Calculations on IrAuF6 in R-3 with DFT (PBEsol) yield a formation enthalpy of -1.17 eV per atom.
Calculations on InSb3STe5 in Cm with r2SCAN+rVV10 yield a bulk modulus K of 28 GPa.
Calculations on GeSc2Se2Te2 in R-3m with r2SCAN meta-GGA yield a D(E) averaged from about 0.2 eV below to about 0.2 eV above EF of 0.701 states/eV per atom.
Calculations on BaAg2GeSSe3 in Cm (-1.5% uniaxial strain along [100]) with SevenNet-0 (machine-learned potential) yield a cell volume per atom of 27.0 Å³ per atom.